1. MgMn2AsO4 (space group C2/c): r2SCAN+U log moment slope with log volume 0.14, hydrostatic bulk modulus 116 GPa
2. CaSc5In3 (space group P63/mcm): DFT-r2SCAN log moment slope with log volume 0.34, hydrostatic bulk modulus 61.8 GPa